Computed values

SrSe3 (space group P-421m) was studied in r2SCAN+rVV10 and r2SCAN (remark: signs depend on the cell's orientation), where its piezoelectric strain coefficient (d14) equals -9.6 pC/N and its piezoelectric strain coefficient (d36) equals -4.5 pC/N.
tetragonal ordered BeTe₀.₇₅Se₀.₂₅ (space group P-4m2) was studied in DFT (r2SCAN) (remark: signs depend on the cell's orientation), where its piezoelectric strain coefficient (d15) equals -5.0 pC/N and its piezoelectric strain coefficient (d31) equals -2.4 pC/N.
Within r2SCAN+rVV10 and r2SCAN, tetragonal magnesium indium telluride (space group I-4) (remark: signs depend on the cell's orientation) is found to have a piezoelectric strain coefficient (d14) of 6.5 pC/N, a piezoelectric strain coefficient (d15) of 2.0 pC/N, a piezoelectric strain coefficient (d31) of 1.0 pC/N and a piezoelectric strain coefficient (d36) of 7.6 pC/N.
rhombohedral BiNb₃(PO₄)₆ (space group R3) was studied in DFT (r2SCAN) (remark: signs depend on the cell's orientation), where its piezoelectric strain coefficient (d11) equals 0.3 pC/N, its piezoelectric strain coefficient (d14) equals 1.1 pC/N, its piezoelectric strain coefficient (d15) equals 0.6 pC/N, its piezoelectric strain coefficient (d22) equals 1.6 pC/N, its piezoelectric strain coefficient (d31) equals 2.4 pC/N and its piezoelectric strain coefficient (d33) equals -1.7 pC/N.
SiC (space group P3m1) was studied in DFT (r2SCAN) (remark: signs depend on the cell's orientation), where its piezoelectric strain coefficient (d15) equals 0.1 pC/N, its piezoelectric strain coefficient (d22) equals 0.1 pC/N, its piezoelectric strain coefficient (d31) equals 0.0 pC/N and its piezoelectric strain coefficient (d33) equals 0.1 pC/N.
Within DFT (r2SCAN), monoclinic MgBeS₂ (space group Cm) (remark: signs depend on the cell's orientation) is found to have a piezoelectric strain coefficient (d11) of 2.7 pC/N, a piezoelectric strain coefficient (d12) of 0.3 pC/N, a piezoelectric strain coefficient (d13) of -2.4 pC/N, a piezoelectric strain coefficient (d15) of 0.5 pC/N, a piezoelectric strain coefficient (d24) of -7.5 pC/N and a piezoelectric strain coefficient (d26) of 2.9 pC/N.
Within DFT (r2SCAN), CdIn2GeN4 (space group I-42m) (remark: signs depend on the cell's orientation) is found to have a piezoelectric strain coefficient (d14) of -6.9 pC/N and a piezoelectric strain coefficient (d36) of -6.2 pC/N.
Within DFT (r2SCAN), triclinic ordered CuIn₀.₇₅Al₀.₂₅Se₂ (space group P1) (remark: signs depend on the cell's orientation) is found to have a piezoelectric strain coefficient (d11) of 0.0 pC/N, a piezoelectric strain coefficient (d12) of -1.2 pC/N, a piezoelectric strain coefficient (d13) of 1.1 pC/N, a piezoelectric strain coefficient (d14) of -1.6 pC/N, a piezoelectric strain coefficient (d15) of 0.1 pC/N and a piezoelectric strain coefficient (d16) of -0.1 pC/N.
Within DFT (r2SCAN), rhombohedral Zn₂GaSbO₆ (space group R3) (remark: signs depend on the cell's orientation) is found to have a piezoelectric strain coefficient (d11) of -0.5 pC/N, a piezoelectric strain coefficient (d14) of 0.3 pC/N, a piezoelectric strain coefficient (d15) of -2.0 pC/N, a piezoelectric strain coefficient (d22) of 0.1 pC/N, a piezoelectric strain coefficient (d31) of -1.1 pC/N and a piezoelectric strain coefficient (d33) of 3.2 pC/N.
monoclinic Pb₃TiO₅ (space group P2₁) was studied in DFT (r2SCAN) (remark: signs depend on the cell's orientation), where its piezoelectric strain coefficient (d34) equals -15.3 pC/N and its piezoelectric strain coefficient (d36) equals 1.5 pC/N.
orthorhombic ordered CdSe₀.₇₅S₀.₂₅ (space group Pmn2₁) was studied in r2SCAN+rVV10 and r2SCAN (remark: signs depend on the cell's orientation), where its piezoelectric strain coefficient (d15) equals 13.1 pC/N, its piezoelectric strain coefficient (d24) equals 13.3 pC/N, its piezoelectric strain coefficient (d31) equals 4.5 pC/N, its piezoelectric strain coefficient (d32) equals 4.6 pC/N and its piezoelectric strain coefficient (d33) equals -8.6 pC/N.
hexagonal NaY₃SiS₇ (space group P6₃) was studied in DFT (r2SCAN) (remark: signs depend on the cell's orientation), where its piezoelectric strain coefficient (d14) equals -2.6 pC/N, its piezoelectric strain coefficient (d15) equals -5.1 pC/N, its piezoelectric strain coefficient (d31) equals -21.4 pC/N and its piezoelectric strain coefficient (d33) equals 56.2 pC/N.
Within r2SCAN+U and HSE06, Mn2VO3(PO4) (space group Cm) (remark: signs depend on the cell's orientation) is found to have a piezoelectric strain coefficient (d11) of 58.5 pC/N, a piezoelectric strain coefficient (d12) of -8.5 pC/N, a piezoelectric strain coefficient (d13) of -24.4 pC/N, a piezoelectric strain coefficient (d15) of -16.5 pC/N, a piezoelectric strain coefficient (d24) of -1.9 pC/N and a piezoelectric strain coefficient (d26) of -0.5 pC/N.
cadmium silicon diphosphide chalcopyrite was studied in DFT (r2SCAN) (remark: signs depend on the cell's orientation), where its piezoelectric strain coefficient (d14) equals 3.2 pC/N and its piezoelectric strain coefficient (d36) equals -0.3 pC/N.
Within DFT (r2SCAN), hexagonal La₄NS₃Cl₃ (space group P6₃mc) (remark: signs depend on the cell's orientation) is found to have a piezoelectric strain coefficient (d15) of 8.2 pC/N, a piezoelectric strain coefficient (d31) of 1.9 pC/N and a piezoelectric strain coefficient (d33) of -4.3 pC/N.
Within r2SCAN+rVV10 and r2SCAN, orthorhombic Ag₂SiTe₂Se (space group Cmc2₁) (remark: signs depend on the cell's orientation) is found to have a piezoelectric strain coefficient (d15) of -9.0 pC/N, a piezoelectric strain coefficient (d24) of -5.5 pC/N, a piezoelectric strain coefficient (d31) of 2.7 pC/N, a piezoelectric strain coefficient (d32) of -2.6 pC/N and a piezoelectric strain coefficient (d33) of -2.5 pC/N.
Within r2SCAN+rVV10 and r2SCAN, rhombohedral Bi₃InSe₆ (space group R3m) (remark: signs depend on the cell's orientation) is found to have a piezoelectric strain coefficient (d15) of -52.8 pC/N, a piezoelectric strain coefficient (d22) of 38.3 pC/N, a piezoelectric strain coefficient (d31) of -1.2 pC/N and a piezoelectric strain coefficient (d33) of -2.8 pC/N.
monoclinic ZnGa₂Te₂Se₂ (space group C2) was studied in r2SCAN+rVV10 and r2SCAN (remark: signs depend on the cell's orientation), where its piezoelectric strain coefficient (d14) equals 0.9 pC/N, its piezoelectric strain coefficient (d16) equals -3.4 pC/N, its piezoelectric strain coefficient (d21) equals -0.4 pC/N, its piezoelectric strain coefficient (d22) equals -0.9 pC/N, its piezoelectric strain coefficient (d23) equals 1.6 pC/N and its piezoelectric strain coefficient (d25) equals 1.1 pC/N.
Within r2SCAN+U and HSE06, hexagonal lithium manganese borate (remark: signs depend on the cell's orientation) is found to have a piezoelectric strain coefficient (d11) of 0.0 pC/N and a piezoelectric strain coefficient (d22) of 3.3 pC/N.
Within r2SCAN+U and HSE06, triclinic MnSc₂VO₆ (space group P1) (remark: signs depend on the cell's orientation) is found to have a piezoelectric strain coefficient (d11) of -0.8 pC/N, a piezoelectric strain coefficient (d12) of 3.2 pC/N, a piezoelectric strain coefficient (d13) of 1.2 pC/N, a piezoelectric strain coefficient (d14) of 4.3 pC/N, a piezoelectric strain coefficient (d15) of 9.7 pC/N and a piezoelectric strain coefficient (d16) of -4.3 pC/N.
Within r2SCAN and HSE06, SrCu2(BO3)2 (space group I-42m) (remark: signs depend on the cell's orientation) is found to have a piezoelectric strain coefficient (d14) of -2.7 pC/N and a piezoelectric strain coefficient (d36) of -0.4 pC/N.
rhombohedral zinc(II) selenide (space group R3m) was studied in DFT (r2SCAN) (remark: signs depend on the cell's orientation), where its piezoelectric strain coefficient (d15) equals -0.6 pC/N, its piezoelectric strain coefficient (d22) equals 0.0 pC/N, its piezoelectric strain coefficient (d31) equals -0.2 pC/N and its piezoelectric strain coefficient (d33) equals 0.2 pC/N.
Within DFT (r2SCAN), rhombohedral CsCa(NO₂)₃ (space group R3) (remark: signs depend on the cell's orientation) is found to have a piezoelectric strain coefficient (d11) of -2.0 pC/N, a piezoelectric strain coefficient (d14) of 0.0 pC/N, a piezoelectric strain coefficient (d15) of -2.2 pC/N, a piezoelectric strain coefficient (d22) of 0.8 pC/N, a piezoelectric strain coefficient (d31) of -0.7 pC/N and a piezoelectric strain coefficient (d33) of 1.0 pC/N.
Within DFT (r2SCAN), langasite-type barium niobium gallium silicate (remark: signs depend on the cell's orientation) is found to have a piezoelectric strain coefficient (d11) of -5.8 pC/N and a piezoelectric strain coefficient (d14) of -1.8 pC/N.
Within DFT (r2SCAN), orthorhombic Al₈SiO₁₄ (space group Pmc2₁) (remark: signs depend on the cell's orientation) is found to have a piezoelectric strain coefficient (d15) of -2.4 pC/N, a piezoelectric strain coefficient (d24) of 1.4 pC/N, a piezoelectric strain coefficient (d31) of -0.4 pC/N, a piezoelectric strain coefficient (d32) of 0.2 pC/N and a piezoelectric strain coefficient (d33) of 0.0 pC/N.
hexagonal Er₃CuGeS₇ (space group P6₃) was studied in DFT (r2SCAN) (remark: signs depend on the cell's orientation), where its piezoelectric strain coefficient (d14) equals 2.1 pC/N, its piezoelectric strain coefficient (d15) equals 7.1 pC/N, its piezoelectric strain coefficient (d31) equals 17.7 pC/N and its piezoelectric strain coefficient (d33) equals -52.4 pC/N.
hexagonal SrGaSbO (space group P6₃mc) was studied in DFT (r2SCAN) (remark: signs depend on the cell's orientation), where its piezoelectric strain coefficient (d15) equals 16.0 pC/N, its piezoelectric strain coefficient (d31) equals 0.2 pC/N and its piezoelectric strain coefficient (d33) equals 3.3 pC/N.
MgS (space group R3m) was studied in DFT (r2SCAN) (remark: signs depend on the cell's orientation), where its piezoelectric strain coefficient (d15) equals -9.3 pC/N, its piezoelectric strain coefficient (d22) equals 0.8 pC/N, its piezoelectric strain coefficient (d31) equals -4.8 pC/N and its piezoelectric strain coefficient (d33) equals 10.5 pC/N.
Within DFT (r2SCAN), Ga2GeO4 (space group Ama2) (remark: signs depend on the cell's orientation) is found to have a piezoelectric strain coefficient (d15) of -0.1 pC/N, a piezoelectric strain coefficient (d24) of 40.4 pC/N, a piezoelectric strain coefficient (d31) of 1.4 pC/N, a piezoelectric strain coefficient (d32) of 9.7 pC/N and a piezoelectric strain coefficient (d33) of 1.2 pC/N.
Within DFT (r2SCAN), monoclinic SbB₃O₆ (space group C2) (remark: signs depend on the cell's orientation) is found to have a piezoelectric strain coefficient (d14) of 1.8 pC/N, a piezoelectric strain coefficient (d16) of -8.1 pC/N, a piezoelectric strain coefficient (d21) of 2.5 pC/N, a piezoelectric strain coefficient (d22) of -14.1 pC/N, a piezoelectric strain coefficient (d23) of -0.8 pC/N and a piezoelectric strain coefficient (d25) of 4.3 pC/N.
Within DFT (r2SCAN), hexagonal RbPbIO₆ (space group P6₃22) (remark: signs depend on the cell's orientation) is found to have a piezoelectric strain coefficient (d14) of -0.2 pC/N.
tetragonal ordered ZnSn₀.₅Si₀.₅P₂ (space group I-4) was studied in DFT (r2SCAN) (remark: signs depend on the cell's orientation), where its piezoelectric strain coefficient (d14) equals -0.1 pC/N, its piezoelectric strain coefficient (d15) equals -0.2 pC/N, its piezoelectric strain coefficient (d31) equals -0.5 pC/N and its piezoelectric strain coefficient (d36) equals 0.4 pC/N.